Computed values

r²SCAN predicts that a defect pair of a substitutional Mg impurity at the Hf site and a substitutional N impurity at the O site (Mg_Hf–N_O) in monoclinic HfO₂ (P2₁/c, No. 14) (charge-state-specific ground-state geometry) (remark: not checked against measurements) has a lowest principal value of the elastic dipole tensor for q = +1, EF = E_VBM (positive = expansive) of -2.6 eV, a middle eigenvalue of the elastic dipole tensor, charge state +1, EF at the valence band maximum (positive for lattice expansion) of 4.8 eV and a highest elastic dipole principal value for the defect with charge +1, Fermi level at the top of the valence band (expansion positive) of 9.8 eV.